Computed values

Crystal  Space group  System  Method  Result
TaW3  #71  -2% biaxial strain in the (001) plane  DFT (r2SCAN)  longest distance from Ta to its first shell of neighbours 2.811 Å; strain normal to the (001) plane 1.880 %
V2TaSn  #63  -2.25% biaxial strain in the (001) plane  DFT (r2SCAN)  longest distance from Ta to its first shell of neighbours 3.339 Å; strain normal to the (001) plane 1.744 %
TiHfTaGe6  P2  at 3 GPa  DFT (r2SCAN)  longest distance from Ta to its first shell of neighbours 2.870 Å; change in volume -2.053 %
Ti2TaNbCu8  C2/m  +2% biaxial strain in the (010) plane  DFT (r2SCAN)  longest distance from Ta to its first shell of neighbours 2.796 Å; strain normal to the (010) plane -1.087 %
TaAu  #67  at 20 GPa  DFT (r2SCAN)  longest distance from Ta to its first shell of neighbours 2.993 Å; change in volume -8.262 %
ordered Ta0.5Nb0.5As2  #8  +3% uniaxial strain along [001]  DFT (r2SCAN)  longest distance from Ta to its first shell of neighbours 3.401 Å; mean transverse strain -0.572 %
γ-TaNO  -  -3% uniaxial strain along [001]  DFT (r2SCAN)  longest distance from Ta to its first shell of neighbours 2.324 Å; mean transverse strain 0.962 %
Ta2NbWRu2  #65  at 20 GPa  DFT (r2SCAN)  longest distance from Ta to its first shell of neighbours 2.685 Å; change in volume -6.462 %
HfTaNi4Si4  #65  at 10 GPa  DFT (r2SCAN)  longest distance from Ta to its first shell of neighbours 3.009 Å; change in volume -4.390 %